Al (space group Fm-3m), Pt on Al's site at the 1/2⟨110⟩ 60° dislocation, Burgers vector 1/2⟨110⟩, line along ⟨110⟩, glide plane (111), one defect per 8.5 Å of line by PBEsol -> dNN(Pt) in the bulk 2.79 Å, Löwdin charge of Pt in the bulk 0.47 e